DFT results

Within HSE06, the Al_Si-H_i associate in α-quartz silicon dioxide (charge -1, spin 1/2, about C1 symmetry, nucleus: O with 2 Si at 1.61 to 1.62 Å, 2.45 Å from the atom with the most spin) (remark: this charge is never the stable one) is found to have an isotropic ¹⁷O hyperfine coupling a of -12.4 MHz, an axial ¹⁷O hyperfine coupling b (A∥ = a + 2b) of -3.53 MHz, a quadrupole coupling eQVzz/h of ¹⁷O of -5.41 MHz, a field-gradient asymmetry η of 0.25, a net spin on the atom (in its Voronoi cell) of 0.019 electrons and a net s spin on the atom (in its PAW sphere) of 0.002 electrons. The Ge_Al-V_O associate in α-aluminum oxide (charge -2, spin 1/2, about C1 symmetry, nucleus: O with 3 Al at 1.76 to 1.83 Å, 2.64 Å from the atom with the most spin) was studied in r2SCAN on HSE06 geometries (remark: in a test radical the isotropic part was over 25% off the all-electron value), where its isotropic ¹⁷O hyperfine coupling a equals -58.4 MHz and its axial ¹⁷O hyperfine coupling b (A∥ = a + 2b) equals -8.49 MHz. Within HSE06, the Al_Hf defect in m-hafnia (charge 0, spin 1/2, about C1 symmetry, nucleus: O with 1 Al at 1.93 Å and 2 Hf at 2.02 to 2.04 Å, 2.66 Å from the atom with the most spin) (remark: a lower, rearranged state exists) is found to have an isotropic ¹⁷O hyperfine coupling a of -2.34 MHz, an axial ¹⁷O hyperfine coupling b (A∥ = a + 2b) of -3.99 MHz, a quadrupole coupling eQVzz/h of ¹⁷O of -0.66 MHz, a field-gradient asymmetry η of 0.28, a net spin on the atom (in its Voronoi cell) of 0.020 electrons and a net p spin on the atom (in its PAW sphere) of 0.019 electrons.